At the PET-MAD-S 1.6 (machine-learned potential) level, AgBS2 [C2/m, monoclinic] shows a formation energy of -0.28 eV per atom.
At the SevenNet-0+D3(BJ) (machine-learned potential) level, CdLi2SiSeSTe2 [Cm, monoclinic] shows a formation energy of -0.71 eV per atom.
At the LDA level, Y2AuZnSi2 [P-6m2] shows a formation energy of -0.80 eV per atom.
According to r2SCAN, the ruthenium aluminum germanide Ru4Al3Ge [P4/mmm, tetragonal] has a formation energy of -0.61 eV per atom.
At the r²SCAN+rVV10 level, HfZrAl intermetallic [P6_3/mmc, hexagonal] shows a formation energy of -0.35 eV per atom.
According to LDA, TaCu3 intermetallic [Fm-3m, cubic] has a formation energy of 0.10 eV per atom.
According to r2SCAN, Ca5OSe4 [I-4m2, tetragonal] has a formation energy of -2.21 eV per atom.
At the MACE-MPA-0 (machine-learned potential) level, BaPdGa3 intermetallic [I4mm, tetragonal] shows a formation energy of -0.58 eV per atom.
According to RPA@r²SCAN, ditungsten boride [I4/mcm, tetragonal] (remark: doubtful: it includes the strain energy of another functional's geometry) has a formation energy of -0.26 eV per atom. In the lab, it shows a formation enthalpy of -65.3 kJ/mol (tetragonal C16 CuAl2-type, 298 K).
According to SCAN, ZrSnSSe3 [P3m1, trigonal] (remark: doubtful: it includes the strain energy of another functional's geometry) has a formation energy of -0.96 eV per atom.
At the PBEsol level, Au2CdGeSeSTe2 [Cm] shows a formation energy of -0.11 eV per atom.
At the optB88-vdW level, SnNb4C2P [P-6m2, hexagonal] shows a formation energy of -0.69 eV per atom.
At the r2SCAN level, RuIr3 intermetallic [Pm-3m, cubic] shows a formation energy of -0.03 eV per atom.
According to BLYP, Zr4Au intermetallic [I4/mmm, tetragonal] has a formation energy of -0.24 eV per atom.
According to MS1, ScTiCo4 [F-43m] has a formation energy of -0.24 eV per atom.
At the r2SCAN level, the sodium lithium zirconium oxide Na2Li2ZrO4 [C2/m, monoclinic] shows a formation energy of -2.56 eV per atom.